Within HSEsol, Co4Ni3(0001) (P63/m, No. 176) (film 4.0 angstroms in thickness) is found to have a density of states within about 0.2 eV of the Fermi level of 0.154 states/eV per atom, a spin polarisation near the Fermi level of 74.18 % and a largest spin moment on one atom of 2.231 μB. Within PBEsol+SOC, the (101) surface of Pr2O2Te (I4/mmm) (7.6 Å film) is found to have a density of states within about 0.2 eV of the Fermi level of 2.418 states/eV per atom, a largest spin moment on one atom of 1.859 μB and a largest orbital moment on one atom, in size of 1.561 μB. Within HSE06, Hf4C2AsTe(11-20) (P-6m2, No. 187) (film 6.9 angstroms in thickness) is found to have a density of states within about 0.2 eV of the Fermi level of 0.347 states/eV per atom. Within r²SCAN, PdAuAl4(101) (P4/mmm, No. 123) (film 6.9 angstroms in thickness) is found to have a density of states within about 0.2 eV of the Fermi level of 0.522 states/eV per atom. TaMnGe(10-10) (P-62m, No. 189) (film 16.7 angstroms in thickness) was studied in r²SCAN, where its density of states within about 0.2 eV of the Fermi level equals 0.468 states/eV per atom, its spin polarisation near the Fermi level equals 2.59 % and its largest spin moment on one atom equals 3.910 μB. Within LDA, a nanosheet of HfSTe (P21/m, No. 11) (number of layers: 2) is found to have a density of states within about 0.2 eV of the Fermi level of 0.120 states/eV per atom. Within r2SCAN+rVV10, CaZn2AlSi(100) (I-4m2, No. 119) (film 10.0 angstroms in thickness) is found to have a density of states within about 0.2 eV of the Fermi level of 0.343 states/eV per atom. Within rMS-RPBEl, Ta8Au (I4/mmm) is found to have a density of states within about 0.2 eV of the Fermi level of 0.741 states/eV per atom.